Computed values

Q: What does r2SCAN meta-GGA give for RbNa₄CuO₂Se [P4/mmm] (remark: doubtful)?
A: The hole effective mass mh* harmonically averaged over directions is 1.892 m₀.